compound & symmetry & theory & electrons per atom (filled shells, Si 3p) & band centre from the valence band top (filled shells, Si 3p) [eV] & electrons per atom (filled shells, O 2p) & band centre from the valence band top (filled shells, O 2p) [eV] \\
\hline
Mg3Si4O10(O2) & Cc & r2SCAN+rVV10 & 0.9 & -5.09 & 5.2 & -3.16 \\